Calculated properties

compound & symmetry & system & method & remark & result \\
\hline
CaGe$_{2}$O$_{5}$ & P$\bar{1}$ & Na-for-Ge substitution (Na$_{\mathrm{Ge}}$) (site 1 of 3), 1 in every 8 substituted & DSH & - & theoretical largest spacing between adjacent energy levels near the Fermi level 4.401 eV; theoretical energy separation between the highest filled and lowest empty states 4.401 eV; total magnetic moment per cell 3 μ_B; maximum local spin moment 0.838 μ_B \\
AlRh$_{4}$Mg$_{2}$Si & P4/mmm & - & DFT-PBEsol & - & volume 13 A^3/atom \\
AlGa$_{3}$P$_{2}$As$_{2}$ & Fmm2 & neutral As monovacancy (V$_{\mathrm{As}}$), 32-site supercell, all Δμ = 0 relative to the elemental phases & optB88-vdW & doubtful: it includes the strain energy of another functional's geometry & E$_{f}$ 3.0 eV \\
Fr$_{2}$AsOF$_{5}$ & I4mm & (100) facet, t$_{film}$ = 12.7 Å & PET-MAD-S 1.6 (machine-learned potential) & - & E$_{surf}$ 0.2 J/m² \\
MoYN$_{3}$ & P2$_{1}$/m & (110) facet, t$_{film}$ = 6.0 Å & HISS+SOC & - & theoretical smallest valence-to-conduction band gap at the same k-point 3.191 eV \\
MgCdTe2 & C2/m & neutral Mg-on-Cd antisite, 48-atom cell & DFT-PBEsol & doubtful: the average over energy may be far from the value at the Fermi level itself, and can even change the other way & mean density of states in a window of roughly ±0.4 eV centred on E$_{F}$ 0.315 states/eV per atom \\
MgCa$_{5}$Te$_{6}$ & C2/m & - & DFT (r2SCAN) & doubtful & electron effective mass 0.38 m_0 \\
chalcopyrite AlAgSe$_{2}$ & - & Ga-for-Ag substitution (Ga$_{\mathrm{Ag}}$), 1 in every 8 substituted & DFT-PBEsol & - & substitution energy E$_{sub}$ 0.9 eV \\